First-principles data

HSE06 gives PbCd2ZnSe4 (Pm) (+1.2% biaxial strain in the (001) plane) (remark: without LO-TO splitting) a highest-frequency Γ mode without LO–TO splitting of 208 cm⁻¹. PBEsol gives Heusler Co₂MnSn (remark: without LO-TO splitting) a highest-frequency Γ mode without LO–TO splitting of 249 cm⁻¹. PBEsol gives Y3CuSnS7 (P63) (remark: without LO-TO splitting) a highest-frequency Γ mode without LO–TO splitting of 387 cm⁻¹. EAM (force field) gives orthorhombic MgPt₅ (Cmmm) (uniaxially strained by -0.75% along [100]) (remark: without LO-TO splitting) a highest-frequency Γ mode without LO–TO splitting of 374 cm⁻¹. PET-OMat-S (machine-learned potential) gives tetragonal Hf₃PtRu₂ (P4/mmm) (same cell size and shape as Hf₃Ru₂Ni) (remark: without LO-TO splitting) a highest-frequency Γ mode without LO–TO splitting of 200 cm⁻¹. r2SCAN gives orthorhombic Co₂MoTa (Cmmm) (remark: without LO-TO splitting) a highest-frequency Γ mode without LO–TO splitting of 264 cm⁻¹. PBEsol gives orthorhombic MgO₃V (Cmcm) (uniaxially strained by -1% along [001]) (remark: without LO-TO splitting) a highest-frequency Γ mode without LO–TO splitting of 980 cm⁻¹. PBEsol gives tetragonal ordered Mg₀.₈Zn₀.₂O (I4/mmm) (pressurized to 9 GPa) (remark: without LO-TO splitting) a highest-frequency Γ mode without LO–TO splitting of 662 cm⁻¹. PBEsol predicts that orthorhombic KLi₂Sb (Pmmn) (remark: without LO-TO splitting) has a highest-frequency Γ mode without LO–TO splitting of 396 cm⁻¹. r²SCAN+D3(BJ) gives rhombohedral NbSe₆Ti₂ (R3̄) (remark: without LO-TO splitting) a highest-frequency Γ mode without LO–TO splitting of 315 cm⁻¹. PBEsol predicts that NiGe (P4/nmm) (-1.5% biaxial strain in the (110) plane) (remark: without LO-TO splitting) has a highest-frequency Γ mode without LO–TO splitting of 308 cm⁻¹. r2SCAN predicts that tetragonal ordered InP₀.₄As₀.₄Sb₀.₂ (I4̄m2) (remark: without LO-TO splitting) has a highest-frequency Γ mode without LO–TO splitting of 309 cm⁻¹. PET-OMAD-S (machine-learned potential) predicts that tetragonal Li₄MgP₂ (P4₂/mnm) (remark: without LO-TO splitting) has a highest-frequency Γ mode without LO–TO splitting of 559 cm⁻¹. PBEsol gives orthorhombic ordered Hf₀.₅Ti₀.₅SiO₄ (C222) (remark: without LO-TO splitting) a highest-frequency Γ mode without LO–TO splitting of 889 cm⁻¹. PBEsol predicts that rhombohedral ordered Cd₀.₆Hg₀.₄S (R3m) (uniaxially strained by -3% along [0001]) (remark: without LO-TO splitting) has a highest-frequency Γ mode without LO–TO splitting of 296 cm⁻¹. PBEsol gives cubic Ag₃FO₄S (P4̄3m) (uniaxially strained by -1% along [110]) (remark: without LO-TO splitting) a highest-frequency Γ mode without LO–TO splitting of 1026 cm⁻¹.